The neutral Bi_i defect in Cs2NaBiF6 (cesium sodium bismuth fluoride) in P4/mmm (30-atom cell, μi = μi(pure element)) was studied in PBEsol, where its E_f equals 4.8 eV.
The neutral V_C defect in LaNi2B2C (lanthanum nickel borocarbide) in I4/mmm (30-atom cell, μi = μi(pure element)) was studied in PBEsol, where its E_f equals 1.0 eV.
The neutral Al_Pt defect in Mo-Pt-Al compound Mo6PtAl in Pm-3 (32-atom cell, μi = μi(pure element)) was studied in PBEsol, where its E_f equals 0.1 eV.
The neutral O_i defect in InAlO3 (indium aluminum oxide) in P63/mmc (30-atom cell, μi = μi(pure element)) was studied in PBE+D3(BJ) (remark: doubtful: it includes the strain energy of another functional's geometry), where its E_f equals 2.1 eV.
The neutral V_Al defect in ordered In0.75Al0.25P0.75Sb0.25 in Amm2 (32-atom cell, μi = μi(pure element)) was studied in PET-OMat-S+D3(BJ) (machine-learned potential), where its E_f equals 2.9 eV.
A neutral C-on-Si antisite in Ge2SiC in P-4m2 (32-atom cell, from the pure elements) was studied in WC (remark: doubtful: it includes the strain energy of another functional's geometry), where its E_f equals 0.5 eV.
The neutral Ge_Si defect (site 1 of 2) in ordered Ge0.25Si0.75O2 in Cmmm (48-atom cell, μi = μi(pure element)) was studied in PBE, where its E_f equals 3.2 eV.
The neutral O_i defect in ordered Ga0.4Al0.6Sb in R3m (30-atom cell, μi = μi(pure element)) was studied in SevenNet-0 (machine-learned potential), where its E_f equals -2.8 eV.
Within LDA, the neutral Ru_Ni defect in RuNiSi2 (ruthenium nickel silicide) in Pmn21 (32-atom cell, μi = μi(pure element)) (remark: doubtful: it includes the strain energy of another functional's geometry) is found to have an E_f of 0.4 eV.
The neutral Sb_i defect in Zr4GeSb7 in Pm (24-atom cell, μi = μi(pure element)) was studied in MACE-MPA-0 (machine-learned potential), where its E_f equals 4.4 eV.
Within PBEsol, the neutral V_P defect (site 2 of 4) in GaIn5P4As2 in P1 (24-atom cell, μi = μi(pure element)) is found to have an E_f of 2.1 eV.
The neutral V_Ga defect in a sheet of GaS (gallium(II) sulfide) (36-atom supercell, S-rich conditions) was studied in r²SCAN+rVV10 (remark: doubtful: it includes the strain energy of another functional's geometry), where its E_f equals 2.3 eV.